Simulation summary

18R-zinc sulfide (uniaxial strain ∥ [0001]: -1%) was studied in DFT (PBEsol), where its lattice parameter along the a axis equals 3.797 Å, its lattice parameter c equals 55.20 Å, its theoretical density equals 4.226 g/cm^3, its avg. NN distance rNN equals 2.313 Å, its shortest Zn–neighbor distance in the first coordination shell equals 2.311 Å and its largest Zn–ligand distance in the first coordination shell equals 2.319 Å. Measurements on unstrained ZnS (SiC-type polytype, c = 46.79 A, R3m) find a = 3.822, c = 46.79 Å. Measurements on unstrained ZnS (phase not stated) find a density of 4.09 g/cm³ (Irtran 2).

rhombohedral K₂AlBZrO₆ (R3m) was studied in DFT (PBE), where its lattice parameter along the a axis equals 5.628 Å, its lattice parameter c equals 17.55 Å, its theoretical density equals 3.137 g/cm^3 and its avg. NN distance rNN equals 1.829 Å.